Computed values

crystal; theory; remark; log10(k_rev/s⁻¹) at 300 °C, per site at unit coverages
the reaction BBB* → B2* + B* on Si-terminated TaSi2(10-12); harmonic transition-state theory on r2SCAN+rVV10//rev-vdW-DF2; "the same calculation in rev-vdW-DF2 missed its lab check on barriers; the saddle has no imaginary mode on a rigid slab"; 8.4